{"compound": "RhFeSr2O6", "space_group": "Fm-3m, cubic", "method": "DFT (r2SCAN)", "ΘCW [K]": 1.3}
{"compound": "Zn(0001) on N-ended Ta2N(−12−11) (ε-Fe2N structure)", "method": "r2SCAN+rVV10", "interfacial work of adhesion (bounded above by 2γ of the metal) [J/m^2]": 1.41}
{"compound": "RbAgF3", "space_group": "I4/mcm", "method": "DFT (r2SCAN)", "visible light transmission (VLT) through a 10 nm film [%]": 94, "width of the energy range where the principal components of Re ε differ in sign [eV]": 0.00}
{"compound": "TiInS2", "space_group": "R-3m, rhombohedral", "method": "DFT (r2SCAN)", "visible light transmission (VLT) through a 10 nm film [%]": 40}
{"compound": "Ti2PbO6", "space_group": "C2/m, monoclinic", "system": "Cl substituting for O (Cl_O), 4i site, fractional coordinates 0.35, 0, 0.89, in equilibrium with the competing phases the host would decompose into", "method": "r2SCAN with HSE06 band edges", "remark": "further charges may be stable", "energy of defect formation with the Fermi level at the gap centre [eV]": 0.85}
{"compound": "IrFeRbO6", "space_group": "C2, monoclinic", "system": "193Ir nuclear gamma resonance (NGR) spectrum", "method": "DFT (r2SCAN)", "quadrupole splitting (QS) at the Ir site [mm/s]": -3.83, "principal component of the electric field gradient at the iridium site [×10²¹ V/m²]": -22.0, "iridium electric field gradient (EFG) asymmetry parameter": 0.90}
{"compound": "Cd4MgTe5", "space_group": "I-4m2, tetragonal", "method": "r2SCAN+rVV10", "average phonon frequency ⟨ω⟩ [cm-1]": 113, "equivalent Debye temperature for the first phonon frequency moment [K]": 216, "width of the largest phonon bandgap [cm-1]": 65, "zero-point energy (ZPE) [meV atom⁻¹]": 21.0, "isochoric specific heat capacity (298 K) [J/(g K)]": 0.217}
{"compound": "C14 FeBe2", "space_group": "P63/mmc", "method": "r2SCAN + SOC", "orbital magnetic moment of iron with spins along c [Bohr magnetons]": 0.054, "μ_orb of Fe (spins ∥ a) [Bohr magnetons]": 0.055}
{"compound": "MnLaSi2", "space_group": "Pnma, orthorhombic", "method": "r2SCAN + SOC", "orbital magnetic moment of lanthanum with spins along c [Bohr magnetons]": -0.006, "orbital magnetic moment of manganese with spins along c [Bohr magnetons]": 0.019, "La orbital moment for magnetization along the b axis [Bohr magnetons]": -0.004, "Mn orbital moment for magnetization along the b axis [Bohr magnetons]": 0.017}
{"compound": "IrThSi3", "space_group": "I4mm, tetragonal", "system": "193Ir nuclear gamma resonance (NGR) spectrum", "method": "DFT (r2SCAN)", "quadrupole splitting (QS) at the Ir site [mm/s]": -0.67, "principal component of the electric field gradient at the iridium site [×10²¹ V/m²]": -4.34, "iridium electric field gradient (EFG) asymmetry parameter": 0.00}
{"compound": "tetradymite-type Bi2TeSe2", "system": "p-type carriers", "method": "HSE06 + SOC", "600 K Seebeck coefficient when doped to 1e+18 carriers per cubic centimeter [μV K⁻¹]": -49}
{"compound": "FeN", "space_group": "Pmmn, orthorhombic", "method": "r2SCAN shifted to the HSE06 gap", "direct-transition absorption coefficient α(589 nm) [per μm]": 7.7}